Simulation summary

Q: What does HSE06 give for InN [No. 216] (remark: doubtful: it includes the strain energy of another functional's geometry)?
A: The energy difference ΔE with respect to the R3m phase is 6.36 meV atom⁻¹.